GaP [F4̄3m], N substituting for P at an intrinsic stacking fault (ISF) on (111), in the q = 0 charge state / r2SCAN (VASP) / Bader charge on N at the site closest to the fault plane -1.4 e / d_min(N–Ga) at the site closest to the fault plane 2.062 Å / off-center displacement of N at the site closest to the fault plane 0.01 Å / net atomic charge of N from Bader analysis, far from the fault -1.4 e / smallest nitrogen–gallium separation well away from the fault 2.062 Å / off-center displacement of N far from the fault 0.00 Å
β-Si3N4(0001) with 6.0 F and 6.0 NH per nm², surface N atom (bonded to 2 Si, and to F of the adsorbate; 2.8 Å below the adsorbate-free surface's top heavy atom) beside reacted F2 (split into F (on N) and F (on Si)), surface concentration Γ = 0.67 nm⁻² / r2SCAN on r2SCAN+rVV10 geometries (remark: other products may be lower) / ground-state Bader charge of N -1.20 e
hydroxylated α-cristobalite SiO₂(101) (single silanols, 4.9 OH/nm²), N atom (in H3N2Ru; bonded to 2 H, N and Ru) of the adsorbed product of the step O-Ru(C5H5)* + N2H4 → O-Ru(NHNH2)* + CpH (earlier: RuCp2 binds at O-H and loses Cp as CpH), surface concentration Γ = 0.61 nm⁻² / r2SCAN on r2SCAN+rVV10 geometries (remark: the product may have lower forms) / ground-state Bader charge of N -0.80 e / Q_Bader of N (final state, incl. core-hole charge) -0.96 e / Bader electrons gained by the adsorbate upon core-hole creation (overestimates the charge transfer) 0.25
(0001)-oriented hexagonal La₂O₃ with a hydroxylated surface carrying 10.0 OH sites per nm², N atom (in C4H12HfN2; bonded to 2 C and Hf; one of 2 alike) of the adsorbed product of the step O-H* + O-Hf(NMe2)3* → (O)2Hf(NMe2)2* + HNMe2 (earlier: Hf(NMe2)4 binds at O-H and loses NMe2 as HNMe2), surface concentration Γ = 0.83 nm⁻² / r2SCAN on r2SCAN+rVV10 geometries (remark: one of several forms of this termination; the surface is metastable, as it has a lower form; the product may have lower forms; a little less sure, as it converged slowly) / Q_Bader of N (final state, incl. core-hole charge) -1.21 e / Bader electrons gained by the adsorbate upon core-hole creation (overestimates the charge transfer) 0.20